First-principles data

With r2SCAN+U, we obtain for Ni(ClO3)2 (P21) an incompressibility of 29 GPa.
Calculations on zinc-blende boron phosphide (F$\bar{4}$3m) with r2SCAN yield an incompressibility of 169 GPa. In the lab, it shows a bulk modulus of 173 GPa.
With r2SCAN, we obtain for TaVWRe (F-43m) a magnetization M of 0.00 μ_B/atom.
With r2SCAN, we obtain for TiWIr$_2$Pt$_2$Zn$_2$ (P$\bar{4}$m2) (remark: the magnetic order is undecided) a largest site-resolved magnetic moment of 0.09 μ_B, a magnetisation μ$_{0M}$ of 0.01 T, an absolute spin polarisation at the Fermi level of 27 % and an energy of the lowest non-ferromagnetic order relative to the ferromagnetic state of 1 meV per magnetic atom.
With r2SCAN, we obtain for YCrMoO$_6$ (P1) a formation energy of -2.66 eV/atom.
With r2SCAN+rVV10, we obtain for a (100) slab of LiGeNbO$_5$ (Pnma) a surface energy γ of 1.16 J m-2.
With Boltzmann equation in the hybrid HSE06, we obtain for Na$_2$PtO$_2$ (Immm) (temperature: 300) a HSE06-BTE ⟨κ$_l$⟩ at 300 K of 21.22 W/m-K, a phonon thermal conductivity κ$_{ph}$ at 300 K in the direction of poorest heat conduction, calculated with HSE06 of 7.12 W/m-K, a maximum-to-minimum directional phonon thermal conductivity ratio at 300 K from HSE06 of 6.8, a mode-averaged phonon linewidth normalized by frequency at 300 K with the HSE06 hybrid functional of 1.5 % and a κ$_C$/(κ$_P$ + κ$_C$) at 300 K (phonon BTE, HSE06) of 0.79 %.
With r2SCAN+rVV10, we obtain for Tl$_4$PbTeBr$_8$ (I$\bar{4}$) a formation energy of -0.83 eV/atom.
With r2SCAN, we obtain for ZnGa$_2$SiAs$_4$ (I$\bar{4}$) an incompressibility of 75 GPa.
With LDA, we obtain for YZrN$_2$ (R$\bar{3}$m) a mass density of 6.86 g/cc, a formation energy ΔE$_{cp}$ relative to the most competing phases of -13 meV/atom and a N(E$_F$) of 0.23 per eV per atom.
With r2SCAN, we obtain for LaYO2Te (I4mm) an atomic volume of 20.8 Å^3/atom.
With r2SCAN, we obtain for InI$_3$ (indium(III) iodide) (Fddd) a G of 7 GPa and a modulus of elasticity of 16 GPa.